DFT results

GLLB-SC gives GeSeS in P-4 a calculated excess of the least direct gap over the band gap in GLLB-SC of 0.00 eV.
GLLB-SC gives tetragonal Mg2HgCdTe4 (magnesium mercury cadmium telluride) in I-4 a calculated excess of the least direct gap over the band gap in GLLB-SC of 0.00 eV.
GLLB-SC gives tetragonal Cs4RbAu5 intermetallic in I4/m a calculated excess of the least direct gap over the band gap in GLLB-SC of 0.00 eV.
GLLB-SC gives orthorhombic Bi2Mg10Te7 (bismuth magnesium telluride) in Imm2 a calculated excess of the least direct gap over the band gap in GLLB-SC of 0.01 eV.